First-principles data

Compound & Case & Method & Remark & Segregation energy from an interstitial site in bulk WSi2 (negative if bound) (most stable site) [eV] \\
\hline
interstitial C at the WSi2(110)/TaN(0001) coincidence interface (tetragonal WSi2, Ta-terminated WC-type TaN) & solute coverage 1 atom per 0.71 nm², 4:9 coincidence cell, 0.2° rotation, TaN strained 3.1% and 2.3% & r2SCAN & not checked against measurements; an idealized interface, with no sites tried inside the TaN & -4.56 \\